monoclinic CuAgCdSnS₂Te₂ (C2, monoclinic) by PET-OMat-S (machine-learned potential) -> heat of formation -0.28 eV atom⁻¹
cubic RuPdZnGa (F4̄3m, cubic) by r²SCAN+rVV10 -> heat of formation -0.43 eV atom⁻¹
tetragonal Cd₃SnSeTe₃ (P4/mmm, tetragonal) by OFR2 -> heat of formation -0.37 eV atom⁻¹
orthorhombic Ti₂MoAl₃ (Cmmm, orthorhombic) by DFT (PBEsol) -> heat of formation -0.35 eV atom⁻¹